Computed values

r2SCAN+rVV10 gives GaN (wurtzite, bulk) (no applied stress) (remark: not checked against measurements) an edge a of its 4-atom cell of 3.181 Å, an edge b of its 4-atom cell of 3.181 Å and an edge c of its 4-atom cell of 5.181 Å.